DFT results

r2SCAN predicts that BaSr2TiO5 in P4/mmm (remark: without LO-TO splitting) has a maximum zone-center phonon frequency (no LO-TO splitting) of 609 cm⁻¹.
r2SCAN+rVV10 gives VO2(OH) (metavanadic acid) in C2 (remark: without LO-TO splitting) a maximum zone-center phonon frequency (no LO-TO splitting) of 2914 cm⁻¹.